Task: estimate the r2SCAN+U+rVV10 result for Cs3Mo2Br9 (P63/mmc, #194).
Answer: m_h (∥ ab) 3.9 m_e

Q: What does r2SCAN give for Ho3CuSnS7 (P63, #173)?
A: The m_h (∥ ab) is 1.0 m_e and the m_h* (∥ c) is 2.7 m_e.

Task: estimate the r2SCAN result for Sc2(SO4)3 (R-3c, #167).
Answer: m_h (∥ ab) 2.9 m_e and m_h* (∥ c) 7.4 m_e

Q: What does r2SCAN+U give for LiAc2CoO6 (I4/mmm, #139)?
A: The m_h (∥ ab) is 2.6 m_e and the m_h* (∥ c) is 3.0 m_e.

Q: What does r2SCAN give for AgCrGeS3 (Cmcm, #63)?
A: The effective mass of holes in the b direction is 1.1 m_e, the m_h* (∥ c) is 1.5 m_e and the m*_h,a is 2.8 m_e.

Task: estimate the r2SCAN result for MnInTiSe3 (P21/m, #11).
Answer: m_h* at 26° from [101] 0.75 m_e, effective mass of holes in the b direction 1.3 m_e and m_h* at 10° from [10−1] 11 m_e

Q: What does r2SCAN+rVV10 give for PdSnSe4 (C2/m)?
A: The effective hole mass along a direction 4° from the a axis is 0.16 m_e, the hole effective mass at 4° from the c* axis is 0.63 m_e and the effective mass of holes in the b direction is 0.68 m_e.

Task: estimate the r2SCAN+rVV10 result for NaSr2NpTe4 (P2/m, #10).
Answer: [10−1] hole mass 0.49 m_e, [101] hole mass 1.7 m_e and effective mass of holes in the b direction 2.6 m_e

Q: What does r2SCAN give for Na6HCl5 (C2/m, #12)?
A: The m_h* at 2° from [101] is 4.6 m_e, the effective mass of holes in the b direction is 14 m_e and the m_h* at 2° from [10−1] is 19 m_e.

Q: What does r2SCAN+rVV10 give for C6H16Ag2Br4N2 (P21/c, #14)?
A: The effective mass of holes in the b direction is 2.5 m_e, the hole effective mass at 3° from the c axis is 4.0 m_e and the effective mass of holes at 3° to the bc-plane normal is 46 m_e.

Q: What does r2SCAN+rVV10 give for K2AgNbS4 (Fddd)?
A: The m*_h,a is 0.88 m_e, the effective mass of holes in the b direction is 2.0 m_e and the m_h* (∥ c) is 3.3 m_e.

Q: What does r2SCAN+rVV10 give for Rb2AgCaCl5 (Cmc21)?
A: The m*_h,a is 1.9 m_e and the m_h* (∥ c) is 3.3 m_e.

Task: estimate the r2SCAN+rVV10 result for C11H12ClN (P21, #4).
Answer: effective mass of holes in the b direction 2.3 m_e, m_h* at 21° from [101] 9.7 m_e and m_h* at 14° from [10−1] 12 m_e

Q: What does r2SCAN+rVV10 give for C5H5BF3NO (P-1)?
A: The effective hole mass along a direction 3° from the a axis is 1.4 m_e and the hole effective mass at 6° from the normal to the ac plane is 9.5 m_e.

Task: estimate the r2SCAN+rVV10 result for RbNbOI4 (C2, #5).
Answer: effective mass of holes in the b direction 0.44 m_e, m_h* at 17° from [101] 3.9 m_e and m_h* at 14° from [10−1] 12 m_e

Q: What does r2SCAN give for Ba2AcNpO6 (P21/c)?
A: The effective mass of holes at 20° to the bc-plane normal is 13 m_e and the effective mass of holes in the b direction is 14 m_e.